First-principles data

formula; space group; theory; result
LiSCN; Pnma; r2SCAN; calculated dE_g^dir/d ln V 0.76 eV
WP4; C2/c; r2SCAN; "G-modulus 106 GPa; modulus of elasticity 258 GPa; Poisson ratio (ν) 0.22; mass per unit volume 6.28 g cm⁻³; hydrostatic bulk modulus 150 GPa; universal elastic anisotropy index 0.80"
LaY2P; R-3m; r2SCAN+rVV10; calculated bandgap energy 0.00 eV
Rb2TlRuCl6; I4/m; r2SCAN+rVV10; "hole effective mass in the ab plane 8.8 m_0; hole effective mass along the c axis 3.9 m_0"
AlGeS; R-3m; r2SCAN+rVV10; electron effective mass 0.56 m_0
C34H26; P-1; r2SCAN with spin–orbit coupling; "valence-band spin splitting 0.00 meV; valence-band spin-splitting coefficient α 0.00 eV Å; conduction band spin-splitting energy 0.00 meV; conduction band spin splitting parameter α_c 0.00 eV Å"
La2Pt4Al5; Fmmm; r2SCAN; "interband ε_2 at 3 eV 11; interband ε_2 at 5 eV 9.3"
Al2SeO6; Pnnm; r2SCAN; compression modulus 178 GPa